tetragonal AgCd$_2$GaTe$_4$ in I$\bar{4}$2m, T = 300 K by r²SCAN+rVV10 => heat-carrier mean free path (median) 86 nm, median speed of heat-carrying phonons 1.5 km/s, median lifetime of the phonons responsible for heat conduction 43 ps
tetragonal ordered Ge$_{0.5}$Si$_{0.5}$O$_2$ in I$\bar{4}$, T = 300 K by DFT-r2SCAN => heat-carrier mean free path (median) 21 nm, median speed of heat-carrying phonons 3.8 km/s, median lifetime of the phonons responsible for heat conduction 5.3 ps